Simulation summary

| compound | space group | system | theory | remark | surface energy [J/m²] |
|---|---|---|---|---|---|
| BeZnS2 | Cm | (010) surface plane, 7.2 Å thin film | HISS | doubtful: it includes the strain energy of another functional's geometry | 0.54 |